Simulation summary

r2SCAN+rVV10 gives the (310) surface of CuSe2O5 (space group C2/c) (ending in Se (out of SeO2) over 3 O, 2 O (out of SeO2) and Cu2Se2) a sphere-integrated magnetic moment of the topmost copper atoms of 0.63 μ_B. r2SCAN+U predicts that a (101)-oriented surface of CrCaP2O7 (space group P-1) (terminated by 2 O, with Cr beneath) has a sphere-integrated magnetic moment of the topmost chromium atoms of 3.12 μ_B. r²SCAN gives a (111)-oriented surface of vanadium arsenide (space group Cmcm) (terminated by half a plane of V, with As beneath) a sphere-integrated magnetic moment of the topmost vanadium atoms of 0.43 μ_B. r²SCAN predicts that the (100) surface of bcc Fe (space group Im-3m) (ending in Fe over Fe) has a sphere-integrated magnetic moment of the topmost iron atoms of 3.18 μ_B. r²SCAN gives a (100)-oriented surface of monoclinic copper(II) fluoride (space group P2_1/c) (F-terminated, with Cu beneath) a sphere-integrated magnetic moment of the topmost copper atoms of 0.73 μ_B. r2SCAN+rVV10 gives the (001) surface of Gd3CI3 (space group P21/m) (ending in 2 I over Gd) a sphere-integrated magnetic moment of the topmost gadolinium atoms of 7.02 μ_B. r²SCAN predicts that a (110)-oriented surface of Zn2Ag2F7 (space group Fd-3m) (terminated by half a plane of AgZn, with 2 F beneath) has a sphere-integrated magnetic moment of the topmost silver atoms of 0.48 μ_B. r²SCAN gives a (001)-oriented surface of Bi2Mn2Ca (space group P2_1/m) (Bi-terminated, with Mn beneath) a sphere-integrated magnetic moment of the topmost manganese atoms of 4.27 μ_B. r2SCAN+U predicts that the (001) surface of BaCoF5 (space group P212121) (ending in 2 F over BaF) has a sphere-integrated magnetic moment of the topmost cobalt atoms of 3.09 μ_B. r²SCAN predicts that a (001)-oriented surface of SnIn4Co2Zr4 (space group P2/m) (terminated by half a plane of Sn, with ZrIn beneath) has a sphere-integrated magnetic moment of the topmost cobalt atoms of 1.06 μ_B. r2SCAN+U predicts that the (100) surface of Ba3Zr2MoO9 (space group C2/m) (ending in half a plane of O over BaZrO) has a sphere-integrated magnetic moment of the topmost molybdenum atoms of 0.95 μ_B. r2SCAN+U+rVV10 gives the (11-21) surface of CdI2-type TiCl2 (space group P-3m1) (ending in Cl over Ti) a sphere-integrated magnetic moment of the topmost titanium atoms of 1.50 μ_B. r²SCAN gives the (100) surface of Sr2AgIrO6 (space group P-1) (ending in O over O and O) a sphere-integrated magnetic moment of the topmost iridium atoms of 0.63 μ_B. r²SCAN gives a (101)-oriented surface of La326 (space group I4/mmm) (NiO-terminated, with O beneath) a sphere-integrated magnetic moment of the topmost nickel atoms of 1.11 μ_B. r²SCAN gives a (101)-oriented surface of RhTi5Sb2 (space group I4/mcm) (terminated by half a plane of TiRh, with Ti beneath) a sphere-integrated magnetic moment of the topmost titanium atoms of 1.39 μ_B. r2SCAN+U predicts that a (100)-oriented surface of Mn2Ca3O7 (space group Cmc2_1) (O-terminated, with Ca beneath) has a sphere-integrated magnetic moment of the topmost manganese atoms of 2.53 μ_B. r²SCAN gives a (023)-oriented surface of Mg7Cu2O9 (space group P-1) (Mg7Cu2O9-terminated, with Mg7Cu2O9 beneath) a sphere-integrated magnetic moment of the topmost copper atoms of 0.64 μ_B. r2SCAN+U predicts that a (10-11)-oriented surface of CoZnF6 (space group R-3) (terminated by half a plane of Zn, with F beneath) has a sphere-integrated magnetic moment of the topmost cobalt atoms of 0.79 μ_B. r²SCAN gives a (100)-oriented surface of NiSr2O4 (space group Fd-3m) (terminated by half a plane of Sr, with 2 O beneath) a sphere-integrated magnetic moment of the topmost oxygen atoms of 0.55 μ_B and a sphere-integrated magnetic moment of the topmost nickel atoms of 1.98 μ_B. r²SCAN gives the (101) surface of orthorhombic MnCoSi (space group Pnma) (ending in MnSi over Mn) a sphere-integrated magnetic moment of the topmost manganese atoms of 3.63 μ_B and a sphere-integrated magnetic moment of the topmost cobalt atoms of 1.22 μ_B. r2SCAN+U gives a (110)-oriented surface of nickel metaphosphate (space group C2/c) (terminated by half a plane of Ni, with Ni and O beneath) a sphere-integrated magnetic moment of the topmost nickel atoms of 1.70 μ_B. r²SCAN gives a (11-3)-oriented surface of double perovskite IrMgLa2O6 (O-terminated, with 3 O beneath) a sphere-integrated magnetic moment of the topmost iridium atoms of 0.42 μ_B. r²SCAN gives a (001)-oriented surface of Ti3Y2Si4 (space group P2_1/c) (terminated by half a plane of Ti, with Y beneath) a sphere-integrated magnetic moment of the topmost titanium atoms of 1.31 μ_B. r2SCAN+U gives a (010)-oriented surface of MgCo2P2O8 (space group P2_1/c) (terminated by half a plane of Mg, with O beneath) a sphere-integrated magnetic moment of the topmost cobalt atoms of 2.45 μ_B.